DFT results

Compound  System  Method  Remark  Shortest Ti-Si distance from the solute [Å]  Shortest Ti-C distance from the solute [Å]  Shortest Ti-W distance from the solute [Å]  Bader charge of the Ti solute [e]  Hirshfeld magnetic moment of the Ti solute [μB]  Voronoi volume of the Ti solute [Å³]
Ti-for-W substitution at the coincidence interface of Si-terminated 3C-SiC(111) on tetragonal WSi<sub>2</sub>(110)  preferred site, area per solute 0.71 nm², surface cell ratio 4:9, relative rotation 0.2°, residual SiC strain -1.7% / -2.5%  r²SCAN  an idealized interface, with no sites tried inside the SiC  2.61  2.76  3.29  1.25  0.00  14.7